Calculated properties

We ran SevenNet-l3i5 (machine-learned potential) on tetragonal O$_6$SnSrTi$_2$ (#123) and found that its lowest zone-center optical phonon frequency (negative if imaginary) is -178.6 cm-1.
When cubic AuBiK$_2$ (#216) is calculated with PET-MAD-S 1.6 (machine-learned potential), the lowest zone-center optical phonon frequency (negative if imaginary) is -31.95 cm-1.
We ran DFT (PBE) on tetragonal AlGa (#123) (at 4 GPa) and found that its lowest zone-center optical phonon frequency (negative if imaginary) is 143.0 cm-1.
We ran SevenNet-l3i5 (machine-learned potential) on tetragonal CoSi$_4$W (#123) and found that its lowest zone-center optical phonon frequency (negative if imaginary) is 153.1 cm-1.
We ran PET-OMat-S (machine-learned potential) on a nanosheet of Sb$_2$SeTe$_2$ (-1% biaxial strain in its plane) and found that its lowest zone-center optical phonon frequency (negative if imaginary) is 47.04 cm-1.
When tetragonal GeO$_2$Sn (#129) (-0.75% biaxial strain in the (001) plane) is calculated with rVV10, the lowest zone-center optical phonon frequency (negative if imaginary) is 33.33 cm-1.
When tetragonal B$_2$NP (#115) (-1.6% biaxial strain in the (001) plane) is calculated with DFT (PBEsol), the lowest zone-center optical phonon frequency (negative if imaginary) is 402.4 cm-1.
We ran SevenNet-0 (machine-learned potential) on tetragonal Co$_2$Si$_2$Zr (#139) (-0.75% uniaxial strain along [110]) and found that its lowest zone-center optical phonon frequency (negative if imaginary) is 131.7 cm-1.
When the indium gallium aluminum oxide In2GaAlO6 (P-6m2) is calculated with DFT (r2SCAN), the lowest zone-center optical phonon frequency (negative if imaginary) is 91.53 cm-1.
We ran MACE-MPA-0 (machine-learned potential) on tetragonal AgAlCoTi (#99) and found that its lowest zone-center optical phonon frequency (negative if imaginary) is 95.32 cm-1.
We ran SevenNet-0 (machine-learned potential) on trigonal Ge$_{11}$Si (#156) and found that its lowest zone-center optical phonon frequency (negative if imaginary) is 27.20 cm-1.
We ran revPBE on orthorhombic GeHfO$_4$ (#65) and found that its lowest zone-center optical phonon frequency (negative if imaginary) is 123.5 cm-1.
When trigonal HgMn$_3$STe$_3$ (#156) is calculated with PET-OMat-S (machine-learned potential), the lowest zone-center optical phonon frequency (negative if imaginary) is 22.45 cm-1.
When trigonal AlGaN$_2$ (#156) (-2% biaxial strain in the (11-20) plane) is calculated with PET-MAD-S 1.6 (machine-learned potential), the lowest zone-center optical phonon frequency (negative if imaginary) is 189.6 cm-1.
We ran GFN1-xTB (tight binding) on hexagonal MoSSe (#187) (+0.5% uniaxial strain along [0001]) (remark: doubtful: it relaxed to a cell whose proportions differ from the given one's by over 8%) and found that its lowest zone-center optical phonon frequency (negative if imaginary) is 18.68 cm-1.
When alpha-SnO (P4/nmm) (+3.6% biaxial strain in the (001) plane) is calculated with r2SCAN+rVV10, the lowest zone-center optical phonon frequency (negative if imaginary) is 106.4 cm-1.
When trigonal Pt$_2$S$_3$Se$_3$Sn (#156) is calculated with PET-OMat-S+D3(BJ) (machine-learned potential) (remark: doubtful: it relaxed to a cell whose proportions differ from the given one's by over 8%), the lowest zone-center optical phonon frequency (negative if imaginary) is 33.94 cm-1.
When monoclinic BiGa$_2$N$_{12}$Sc$_8$Y (#12) is calculated with PET-OMat-S (machine-learned potential), the lowest zone-center optical phonon frequency (negative if imaginary) is -190.4 cm-1.
When Zn5S3Se2 (R3m) (at 2 GPa) is calculated with DFT (PBEsol), the lowest zone-center optical phonon frequency (negative if imaginary) is 39.04 cm-1 and the ε$_∞$ (isotropic average) is 6.544.
When tetragonal AlCo$_2$Ta (#123) is calculated with DFT (PBE), the lowest zone-center optical phonon frequency (negative if imaginary) is 138.8 cm-1.
We ran rev-vdW-DF2 on hexagonal N$_4$Nb$_2$TaZr (#187) and found that its lowest zone-center optical phonon frequency (negative if imaginary) is 94.27 cm-1.
We ran DFT (PBE) on tetragonal AlGaP$_2$ (#115) (+1% biaxial strain in the (001) plane) and found that its lowest zone-center optical phonon frequency (negative if imaginary) is 125.1 cm-1, its ε$_∞$ (isotropic average) is 9.415 and its directionally averaged long-wavelength refractive index is 3.068.
We ran DFT (PBEsol) on orthorhombic KNaSe (#62) and found that its lowest zone-center optical phonon frequency (negative if imaginary) is 67.97 cm-1, its ε$_∞$ (isotropic average) is 4.091 and its directionally averaged long-wavelength refractive index is 2.023.
When CuAu-I ordered As$_2$GaIn (#115) (-1% biaxial strain in the (001) plane) is calculated with DFT (PBEsol), the lowest zone-center optical phonon frequency (negative if imaginary) is 56.85 cm-1.